Calculated properties

Compound; Case; Functional; Remark; Quadrupole coupling C_Q of ¹⁷O [MHz]; Field-gradient asymmetry η
a-InGaZnO4 obtained at a quenching rate of 270 K ps⁻¹; "O atom (bonded to 2 In and 1 Ga; 2.88 Å from the defect) at interstitial H (charge -1; as a hydroxyl; nearest metals Zn at 2.4 Å, Ga at 2.4 Å, Ga at 2.8 Å, Ga at 3.4 Å and Ga at 3.6 Å)"; r2SCAN; "such values missed their lab check; a learned potential made the glass; metals trap two of the electrons, and in HSE06 such forms are almost never as stable as charge +1; includes a lasting rearrangement of the glass"; 5.99; 0.31